Computed values

An O atom (bonded to H and C; accepting an H bond from O, donating an H bond to O) of intact adsorbed hexafluoroacetylacetone (enol) on (001)-oriented monoclinic HfO2 after surface hydroxylation (7.6 × 10¹⁴ OH/cm² in bridging sites) (coverage = 0.95/nm2) was studied in PBEsol ΔSCF on r2SCAN+rVV10 geometries (remark: its lab check passed, but had no case like this; at best metastable, as a reacted form is lower), where its O 1s binding energy (referenced to the vacuum level of the adsorbate-free surface, calibrated to one measured line) equals 538.53 eV and its E_B(O 1s) − E_B(substrate O 1s) equals 3.12 eV.
Within PBEsol ΔSCF on r2SCAN+rVV10 geometries, an O atom (bonded to C; accepting 3 H bonds from O) of intact adsorbed hexafluoroacetylacetone (enol) on hydroxylated hexagonal La2O3(0001), with 10.0 OH per nm² (coverage 0.83 per nm²) (remark: its lab check passed, but had no case like this; one of several forms of this termination; the surface is metastable, as it has a lower form; a bond of the surface opens; a little less sure, as it converged slowly) is found to have an O 1s binding energy (referenced to the vacuum level of the adsorbate-free surface, calibrated to one measured line) of 534.78 eV.
Within PBEsol ΔSCF on r2SCAN+rVV10 geometries, an O atom (in CHO2; bonded to C, and to In of the surface; one of 2 alike) of reacted HCOOH (split into CHO2 (on In) and H (on O)) on bare bixbyite In2O3(111) (coverage 0.56 per nm²) (remark: other products may be lower) is found to have an O 1s binding energy (referenced to the vacuum level of the adsorbate-free surface, calibrated to one measured line) of 537.31 eV and an E_B(O 1s) − E_B(substrate O 1s) of 2.20 eV.
An O atom (bonded to 3 Co of the surface) of reacted SOCl2 (split into S (on Co), O (on Co) and 2 × Cl (on Co)) on clean Co(0001) surface (coverage = 1.19/nm2) was studied in PBEsol ΔSCF on r2SCAN+rVV10 geometries (remark: other products may be lower), where its E_B(O 1s) (E_F = 0, calibrated to one experimental line) equals 529.67 eV.
A surface O atom (bonded to 2 Al; 2.8 Å below the adsorbate-free surface's top heavy atom) beside reacted acetylacetone (enol) (split into C5H7O2 (on Al) and H (on O)) on bare a-Al2O3 (coverage = 0.90/nm2) was studied in HSE06 ΔSCF on r2SCAN+rVV10 geometries (remark: one small patch, and a learned potential made the glass; other products may be lower), where its O 1s binding energy (referenced to the vacuum level of the adsorbate-free surface, calibrated to one measured line) equals 536.10 eV and its E_B(O 1s) − E_B(substrate O 1s) equals -0.73 eV.
A surface O atom (bonded to 2 Zn, and to Cl of the adsorbate; level with the adsorbate-free surface's top heavy atom) beside reacted ClF3 (split into ClF2 (on O and Zn) and F (on Zn)) on pristine wurtzite ZnO(10-10) (coverage = 0.75/nm2) was studied in HSE06 ΔSCF on r2SCAN+rVV10 geometries (remark: its lab check passed, but had no case like this; other products may be lower; less sure, as electrons probably drifted into a level that the hole pulls down), where its O 1s binding energy (referenced to the vacuum level of the adsorbate-free surface, calibrated to one measured line) equals 538.76 eV and its E_B(O 1s) − E_B(substrate O 1s) equals 3.39 eV.
An O atom (bonded to 4 Cu of the surface) of adsorbed atomic O on bare Cu(100) (coverage 0.99 per nm²) was studied in RPBE ΔSCF on r2SCAN+rVV10 geometries, where its E_B(O 1s) (E_F = 0, calibrated to one experimental line) equals 529.37 eV.
Within HSE06 ΔSCF on r2SCAN+rVV10 geometries, a surface O atom (bonded to H and 2 Ti; 1.2 Å below the adsorbate-free surface's top heavy atom) beside reacted NF3 (split into NO (with O from the slab, with no bond to the surface) and 3 × F (on Ti)) on hydroxylated anatase TiO2 (001) facet with 4.7 singly coordinated OH groups per nm² (coverage = 0.78/nm2) (remark: its lab check passed, but had no case like this; the real surface's full reconstruction is left out; other products may be lower) is found to have an O 1s binding energy (referenced to the vacuum level of the adsorbate-free surface, calibrated to one measured line) of 537.26 eV and an E_B(O 1s) − E_B(substrate O 1s) of 1.51 eV.
A surface O atom (bonded to H and Ga, and to Zr of the adsorbate; 0.3 Å below the adsorbate-free surface's top heavy atom) beside the adsorbed product of the step O-H* + Zr(NMe2)4 → O-Zr(NMe2)3* + HNMe2 on hydroxylated β-Ga2O3(010) (5.8 terminal OH/nm², 5.8 bridging OH/nm²) (coverage = 0.73/nm2) was studied in r2SCAN ΔSCF on r2SCAN+rVV10 geometries (remark: its lab check passed, but had no case like this; the product may have lower forms), where its O 1s binding energy (referenced to the vacuum level of the adsorbate-free surface, calibrated to one measured line) equals 537.07 eV, its E_B(O 1s) − E_B(substrate O 1s) equals 1.33 eV, its O 1s core-level shift excluding final-state screening, relative to the same line of the substrate equals 0.51 eV and its screening component of the substrate-referenced oxygen 1s binding-energy shift equals 0.82 eV.
An O atom (bonded to 2 Hf at 2.12 to 2.23 Å and 2 Zr at 2.20 to 2.33 Å; 3.2 Å from the defect's centre; 4.0 Å into the orthorhombic Hf0.5Zr0.5O2 from the electrode's outer plane that the polarization points towards) at interstitial O (1.9 Å into the orthorhombic Hf0.5Zr0.5O2 from the electrode's outer plane that the polarization points towards) in a stack of orthorhombic Hf0.5Zr0.5O2 capacitor with W(001) electrodes and 6.0 excess oxygen atoms per nm² was studied in PBEsol ΔSCF on r2SCAN geometries (remark: atoms' shifts narrowly missed their lab check; one small model of the interface; the stack has a lower, rebuilt form; includes a wider rearrangement of the stack; the oxide's binding energies are probably too high), where its O 1s core-electron binding energy (CEBE) from the Fermi level, with one-line calibration to experiment equals 530.77 eV.
A surface O atom (bonded to Ga and 2 In; 3.2 Å below the adsorbate-free surface's top heavy atom) beside the adsorbed product of the step O-H* + O-ZnEt* → (O)2Zn* + C2H6 (earlier: ZnEt2 binds at O-H and loses Et as C2H6) on am-InGaZnO4 with a surface OH concentration of 6.9 per nm² (coverage = 0.86/nm2) was studied in HSE06 ΔSCF on r2SCAN+rVV10 geometries (remark: its lab check passed, but had no case like this; one small patch, and a learned potential made the glass; the surface is metastable, as it has a lower form; the product may have lower forms), where its O 1s binding energy (referenced to the vacuum level of the adsorbate-free surface, calibrated to one measured line) equals 534.29 eV and its E_B(O 1s) − E_B(substrate O 1s) equals -0.25 eV.
Within r2SCAN ΔSCF on r2SCAN+rVV10 geometries, a surface O atom (bonded to H and Si, and to Mn of the adsorbate; donating an H bond to O; 0.1 Å above the adsorbate-free surface's top heavy atom) beside the adsorbed product of the step O-Mn(EtCp)* + HCOOH → O-Mn(O2CH)* + EtCpH (earlier: Mn(EtCp)2 binds at O-H and loses EtCp as EtCpH) on (101) surface of α-cristobalite SiO2 with a single-silanol density of 4.9 nm⁻² (coverage = 0.61/nm2) (remark: its lab check passed, but had no case like this; the product may have lower forms) is found to have an O 1s binding energy (referenced to the vacuum level of the adsorbate-free surface, calibrated to one measured line) of 537.89 eV, an E_B(O 1s) − E_B(substrate O 1s) of -0.08 eV, an O 1s core-level shift excluding final-state screening, relative to the same line of the substrate of -0.07 eV and a screening component of the substrate-referenced oxygen 1s binding-energy shift of -0.01 eV.